We ran r2SCAN+U on MnV2O7 (manganese vanadium oxide) in Cc (element: O) and found that its formation energy of a surface O vacancy is -0.30 eV. We ran an estimate of Ce³⁺'s light (r2SCAN+U ΔSCF and a learned potential's force constants, scaled to measurement) on YAl3Se6 (yttrium aluminum selenide) in P-31c and found that its estimated E_em (Ce³⁺, 5d→4f) is 2.75 eV. When Ag2CdSiS4 in Pmn21 is calculated with HSE06, the ΔH_f is -0.58 eV/atom. We ran PET-MAD corrected by r2SCAN, by classical dynamics on Cu16Se3S5 in Pm and found that its activation energy for Cu diffusion in the perfect crystal from MD with a DFT-corrected potential is 0.19 eV, its log Cu tracer diffusivity (or upper bound) in the defect-free crystal at 600 K is -4.98 log₁₀ of cm²/s and its log₁₀ Cu-ion conductivity (or upper bound) of the defect-free crystal at 600 K from MD with a DFT-corrected potential is 0.25 S/cm. When Y3RuSi3 (yttrium ruthenium silicide) in C2/m is calculated with r2SCAN, the volume per atom is 20.3 Å^3/atom. We ran r2SCAN on the NaBC (0001) surface in P-6m2 (remark: may be polar) and found that its surface energy γ is 1.75 J m-2. We ran r2SCAN+rVV10 on a (0001) slab of Ca3AuI5 (calcium gold iodide) in P-3m1 and found that its surface energy γ is 0.09 J m-2. When the (0001) surface of Ta6C5Te in P-3m1 is calculated with r2SCAN, the surface energy γ is 0.84 J m-2. We ran r2SCAN on K2SrNi4Ge4 in I4/mmm and found that its ΔH_f is -0.32 eV/atom. We ran r2SCAN on a V_Cu^0 center in intermetallic Sc2Cu2Ag in I4/mmm and found that its total magnetic moment change ΔM upon vacancy formation is 0.00 Bohr magnetons. When Na2Cr2O7 in P-1 is calculated with r2SCAN, the density is 2.85 g/cm^3, the energy relative to competing phases is -13 meV atom⁻¹ and the cohesive energy of the solid is 4.58 eV/atom. When it is measured, the density is 2.52 g/cm³ (286 K) and the cohesive energy is 4730.6 kJ/mol (enthalpy of atomisation at 298 K). We ran r2SCAN on TbIr2P (terbium iridium phosphide) in Pnma and found that its ΔH_f is -0.94 eV/atom.